Simulation summary

an As vacancy with added F near the interface of Al2O3 on As-terminated GaAs(001) (0.7 Å into the GaAs from interface 1, the upper As-terminated (001) face of GaAs against Al2O3) was studied in HISS (remark: one site in one model; one charge is only metastable; its depth differs with its charge; the same calculation in HSE06 missed its lab check), where its trap energy ET − EV for the +2/0 transition, with respect to the GaAs valence band equals -0.02 eV and its trap energy ET − EV for the +1/0 transition, with respect to the GaAs valence band equals -0.82 eV.

the reactant complex of the gas-phase abstraction MoHCp(CO)3 + NH2 → MoCp(CO)3 + NH3 (calculated as a doublet) was studied in ωB97M-V//ωB97X-D3(BJ) (remark: not checked against measurements), where its H − H(separated reactants) at 298 K equals -11.1 kJ/mol.

The O primary knock-on atom (PKA) in HfO2 (hafnium oxide) (monoclinic baddeleyite structure, a < b < c, β = 99°, bonded to 3 Hf atoms, 192-atom supercell held at 0 K) was studied in r²SCAN molecular dynamics (remark: this method missed its lab check in oxides), where its average threshold displacement energy for any permanent damage, averaged over 6 random recoil directions equals 43.3 eV, its lowest threshold displacement energy for any lasting damage, of 12 directions tried equals 21.6 eV, its mean TDE for producing a Frenkel pair of any atom, not only the struck one, over 6 random directions equals 43.3 eV and its lowest displacement threshold energy (Frenkel pair of any atom, not necessarily the PKA) among 12 directions equals 21.6 eV.

Within r²SCAN-D4/SMD//B3LYP-D4, aqueous-phase Si–H scission by OH⁻ in the Si(SiH3)3-H cluster model of Si (microsolvated by 6 extra waters, 1 mol/L etchant, associative route, not the most favorable path found) (remark: this method missed its lab check) is found to have a Gibbs free energy barrier at 25 °C (largest rise from the reactants or any preceding minimum) of 80.1 kJ/mol.

Within r²SCAN+rVV10, RuCp2 adsorbed on bare NiSi(010), in the setting Pnma, whose b is the shortest axis (molecularly adsorbed at 0.89 per nm²) (remark: partly dissociated, with a bond stretched by over 18%; the thin slab distorts; the surface is metastable, as it has a lower form) is found to have a Q_Bader(adsorbate), net of -0.76 e and a Δφ upon adsorption of -1.08 eV.

Within r²SCAN, interstitial Ta in wurtzite GaN (space group P63mc) (net spin 1 μB at charge +4 and 0 μB at charge +3, in a metastable form at charge +4) (remark: the same atoms are lower as another defect; an unsure charge correction; such barriers missed their lab check, and real ones can be far lower) is found to have an electron capture barrier from Marcus theory (initial charge state +4) of 0.79 eV, a classical h⁺ capture barrier (CCD curve crossing, q_initial = +3) of 0.07 eV and an activation barrier for capture of a hole at charge +3, Marcus model of 0.07 eV.

SiH3SiH2SiH2 adsorbed on Si-terminated Mo3Si(110) precovered with 3.0 CO per nm² (1.35 nm² cell) was studied in rev-vdW-DF2, where its minimum Si-Si bond length between adsorbate and surface equals 2.33 Å, its smallest bond length between Si of the adsorbate and Mo of the surface equals 2.52 Å, its smallest bond length between H of the adsorbate and Mo of the surface equals 1.81 Å, its longest Si–H bond in the adsorbed species equals 1.71 Å and its longest intra-adsorbate Si-Si bond length equals 2.63 Å.

An N atom (in C8H21N3Ta; bonded to 2 H and Ta) of the adsorbed product of the step N-Ta(NtBu)(NEt2)2* + NH3 → N-Ta(NtBu)(NH2)(NEt2)* + HNEt2 (earlier: Ta(NtBu)(NEt2)3 binds at N-H and loses NEt2 as HNEt2) on β-Si3N4(0001) surface with 6.0 NH2 and 6.0 NH groups per nm² (adsorption density 0.67 nm⁻²) was studied in HSE06 ΔSCF on r²SCAN+rVV10 geometries (remark: its lab check passed, but had no case like this; the product may have lower forms), where its N 1s binding energy (referenced to the vacuum level of the adsorbate-free surface, calibrated to one measured line) equals 402.56 eV and its N 1s binding energy shift relative to the substrate peak equals 2.12 eV.

dissociation of adsorbed Si2Cl6 into 2 SiCl3* on the Si-terminated (111) surface of C54-TiSi2 precovered with 8.8 CH3 nm⁻² (1.36 nm² of surface per periodic cell) was studied in RPBE//rev-vdW-DF2 (remark: the surface itself rearranges; the layer rearranges into a higher form than its reference, and a lower one may exist; may include a further rebuilding of the surface; only an estimate, as no saddle converged; the reactant is unbound in this method, so this means little), where its forward activation barrier from the adsorbed reactant equals 6.94 eV.

Within r²SCAN on r²SCAN+rVV10 geometries, a Cl atom (in Cl2Sb; bonded to Sb; one of 2 alike) of the adsorbed product of the step Si-H* + SbCl3 → Si-SbCl2* + HCl on H-covered Si(100)-p(2×1) with all dimers doubly occupied (one H per dimer Si) (adsorption density 0.85 nm⁻²) (remark: the product may have lower forms; less sure, as electrons probably drifted into a level that the hole pulls down) is found to have a Bader charge on core-ionised Cl, counting the hole's positive charge of 0.06 e and a gain in QTAIM electron population of the adsorbate due to the core hole (exaggerates the charge transfer) of 0.32.

Within r²SCAN, V_O near the Si4O5N2/Si(001) interface (at a depth of 0.6 Å in the Si from interface 2) (remark: one site in one model; shallow levels aren't counted; a nearby site is lower; a lower state of another sort isn't counted) is found to have a stable defect charge state q from VBM to CBM of Si of 0.00 e.

Pca2₁ ZrO2 with 6.25% Sn on the cation sites (film orientation (001), 0% biaxial strain, Zr30Sn2O64 simulation cell, one quasi-random structure) was studied in r²SCAN (remark: not checked against measurements), where its average low-frequency dielectric constant at constant strain equals 25.9, its clamped out-of-plane dielectric constant of the film (static) equals 29.0, its mean high-frequency relative permittivity equals 5.00, its static relative permittivity εr along the long axis a at constant strain equals 21.1, its constant-strain static dielectric constant, b-axis component equals 27.7 and its low-frequency dielectric constant along [001], the polar axis, at constant strain equals 29.0.

a-Co2Si (melt-quench amorphous model, starting magnetic order ferromagnetic) was studied in r²SCAN on PBEsol geometries (remark: this functional tends to overestimate metals' moments; a learned potential made the glass), where its average atomic moment magnitude equals 0.71 Bohr magnetons and its maximum on-site moment magnitude equals 1.86 Bohr magnetons.

Within optB88-vdW on rev-vdW-DF2 geometries, an ordered monolayer of the thiol C11H25NS (R-SH → RS* + ½ H2, R = 11-aminoundecyl) on (111) face of bare iridium (remark: not checked against measurements; a thicker slab probably binds a little more strongly; a small difference, which magnifies errors) is found to have a differential reaction energy per molecule from 3.93 to 4.49 molecules/nm² (negative = favorable) of -2.8 eV and a differential reaction energy per molecule from 4.49 to 5.24 molecules/nm² (negative = favorable) of -1.6 eV.

Al2O3/Al0.25Ga0.75N(0001) interface with a nearby nitrogen vacancy (0.9 Å into the Al0.25Ga0.75N from interface 2, the N face, (000-1), of Al0.25Ga0.75N against Al2O3, total charge +2, reaction: H in the N vacancy → the vacancy + H on a nearby anion) was studied in HISS + transition-state theory with a kT/h prefactor (remark: one path at one site in one model; the products have a lower arrangement; not checked against measurements), where its zero-point-corrected log10 of the reverse reaction rate in s⁻¹ at 125 °C equals 9.5 and its zero-point-corrected log10 of the reverse reaction rate in s⁻¹ at 400 °C equals 11.1.

Within r²SCAN, a pair made of an oxygen vacancy and an aluminum-for-lanthanum substitution (VO–AlLa) in hexagonal La2O3 (space group P-3m1) (charge state +2, on the O site with 6 La neighbors at 2.73 Å and the O site with 4 La neighbors at 2.37–2.45 Å) is found to have a La Bader charge (one atom, 5.6 Å from the defect center) of 2.11 e.

Within DD-RSH-CAM, Ce on B's site in zinc-blende BP (space group F-43m) is found to have a Ce–P nearest-neighbour bond length for charge 0 of 2.51 Å and a Ce displacement from the ideal lattice site, charge state 0 of 0.85 Å.

the reactant complex of the gas-phase ligand exchange MoOF4 + Al(N(CH3)2)3 → MoO(N(CH3)2)F3 + Al(N(CH3)2)2F (S = 0) was studied in PBE0-D3(BJ)//ωB97X-D3(BJ) (remark: not checked against measurements), where its H − H(separated reactants) at 298 K equals -96.8 kJ/mol.

An ordered monolayer of the carboxylic acid C8H8O2 (R-COOH → RCOO* + H*, R = benzyl, H* on a surface anion) on bare Cu2O(111) was studied in BEEF-vdW on rev-vdW-DF2 geometries (remark: this kind of calculation missed its lab check; a non-stoichiometric surface may be more stable; at one density or more, not every molecule is bonded to the surface; at one density or more, protons moved, so the layer isn't quite the equation's product; at one density or more, includes a rearrangement of the surface), where its most favorable packing density by energy per molecule (3.23 or 4.84) equals 3.23 molecules/nm².

Within LAK on r²SCAN geometries, a Ga atom (neighbours O at 1.82, 1.84, 1.86 and 1.90 Å; nearest metal Ga at 3.02 Å; 2.58 Å from the defect) at interstitial H (charge +1; as a hydroxyl; nearest metals Ga at 2.4 Å, Zn at 2.5 Å, Ga at 2.5 Å, Ga at 2.6 Å and Zn at 3.3 Å) in amorphous Ga-Zn oxide (Ga:Zn = 2:1) (remark: such values missed their lab check; a learned potential made the glass) is found to have a C_Q(⁷¹Ga) of 20.9 MHz and an asymmetry parameter of the nuclear quadrupole interaction of 0.68.

The reaction Sn* + 2 In(CH3)3(g) → [2 In in Sn's place, with 2 CH3 adsorbed]* + Sn(CH3)4(g) at a top Sn atom (originally bonded to 5 O) on uncovered (110) surface of SnO2 in the rutile structure (simulation cell with a 1.29 nm² cross-section parallel to the surface) was studied in RPBE//r²SCAN+rVV10 (remark: not checked against measurements; a state may be metastable; sensitive to the slab's thickness), where its reaction energy ΔE of the surface conversion equals -2.72 eV.

A Ga atom (bonded to 4 O; 3.77 Å from the defect) at an O vacancy (charge +2; the missing O was bonded to 1 In, 1 Ga and 1 Zn; nearest metals Ga at 2.1 Å, Zn at 2.1 Å, In at 2.2 Å, Ga at 3.1 Å and Ga at 3.3 Å) in a-In–Ga–Zn–O with cation ratio In:Ga:Zn = 3:2:1 was studied in HSE06 on r²SCAN geometries (remark: such values missed their lab check; a learned potential made the glass), where its C_Q(⁷¹Ga) equals -18.6 MHz.

wurtzite-structure ZnO with 25% of its cation sites occupied by Cd ((0001) film, +2% biaxial strain, Zn36Cd12O48 SQS cell, homogeneous polarization switching via the h-BN-like structure) was studied in r²SCAN+rVV10, where its V‡ per cation site equals 23.75 Å3, its c/a at the transition state equals 1.413 and its calculated Eg (at the transition state) equals 1.0 eV.

Within r²SCAN+rVV10, the etch step *RuO + *F → RuOF(g) (the Ru is an adatom, and takes F from the terrace) on Ru(10-10) with 1.1 F per nm² on its terrace (0.92 nm² cell) (remark: not checked against measurements; its electronic state is in doubt; r2SCAN+rVV10's magnetism here may be an artefact; the open-shell product is less sure) is found to have an overall activation energy with desorption included, taken as the largest climb from any state to a later one of 5.96 eV.

Within ωB97M-V//ωB97X-D3(BJ), gaseous Mo(SiH3O)2(acac)2 (acac: acetylacetonate) (remark: the singlet is spin-contaminated, so the true gap may be twice this) is found to have a singlet–triplet gap (ES − ET) of 34.8 kJ/mol.

An ordered monolayer of the alcohol C18H38O (R-OH → RO* + ½ H2, R = octadecyl) on bare RuAl(110) (3.99 molecules per nm², 1 per cell) was studied in BEEF-vdW on rev-vdW-DF2 geometries (remark: not checked against measurements; r2SCAN+rVV10's magnetism here may be an artefact), where its average reaction energy per adsorbate (uncoated surface and gas as reference, negative = favourable) equals -2.02 eV and its bare-substrate work function equals 4.90 eV.

The band of the bend of OH bonded to Ga (the higher in wavenumber of 2 such; one mode per cell) at the reacting site before the step O-H* + O-AlCl2* → (O)2AlCl* + HCl (earlier: AlCl3 monomer binds at O-H and loses Cl as HCl) on OH-terminated amorphous InGaZnO4 (6.9 OH nm⁻²) (cell covering 1.2 square nanometres) was studied in rev-vdW-DF2 (remark: not checked against measurements; one small patch, and a learned potential made the glass; other bonds also changed, which the equation doesn't show), where its infrared band strength per cell for out-of-plane polarisation equals 24 km/mol.

Within HSE06 ΔSCF on r²SCAN geometries, an O atom (neighbours Ga at 1.87 Å (which has 4 O), Ga at 1.88 Å (4 O), In at 2.16 Å (5 O); 2.72 Å from the defect) at an O vacancy (charge +2; the missing O was bonded to 2 In and 1 Ga; nearest metals In at 2.2 Å, Ga at 2.8 Å, In at 3.0 Å, Zn at 3.2 Å and Ga at 3.3 Å) in a-In–Ga–Zn–O with cation ratio In:Ga:Zn = 1:3:2 (remark: not checked against measurements; a learned potential made the glass; without the cell's charged background, about 0.2 eV higher per unit of positive charge) is found to have an O 1s core-level binding energy shift relative to the O average in the defect-free film of 0.77 eV.

H2* → 2 H* on Rh(211) with 2.2 nm⁻² of preadsorbed hexafluoroacetylacetonate (1.78 nm² cell, hfac: hexafluoroacetylacetonate) was studied in harmonic transition-state theory on RPBE//rev-vdW-DF2 (remark: it may split as it lands; the search may have missed a lower arrangement of the layer; the reactant is unbound in this method, so this means little), where its log10 kf(200 °C) in s⁻¹ equals 13.0, its log10 kf(300 °C) in s⁻¹ equals 13.1 and its log10 kf(400 °C) in s⁻¹ equals 13.1.

Within ωB97X-D3(BJ), the gas-phase oxidative addition Ru(chd)(CO)2 + HBr → RuH(chd)Br(CO)2 (chd: 1,3-cyclohexadiene) (remark: the path may end in a higher isomer of the product) is found to have a charge on the ruthenium centre in the product by Hirshfeld partitioning of 0.30 e.

Within HSE, a chromium-for-titanium substitution (CrTi) in anatase TiO2 (space group I41/amd) (charge +2, spin 1, about Cs symmetry, nucleus: Cr with 6 O at 1.62 to 2.06 Å, part of the defect and with the most spin) (remark: a lower, rearranged state exists; the ground state is unsure) is found to have a Voronoi atomic spin population ρ of 1.092 electrons, a l = 0 projected spin population in the atom's PAW sphere of 0.004 electrons, a PAW-sphere p spin population of the atom of 0.007 electrons and a d-projected spin magnetization within the atom's PAW sphere of 1.086 electrons.

Within r²SCAN, O vacancy with added H near the amorphous La2O3/amorphous HfO2 interface (0.5 Å from interface 1 on the amorphous HfO2 side) (remark: one site in one model; the passivant doesn't stay bonded at the defect; includes a wider rearrangement of the stack; the same calculation in HSE06 missed its lab check) is found to have a trap energy ET − EV for the +3/+1 transition, with respect to the a-La2O3 valence band of 1.88 eV.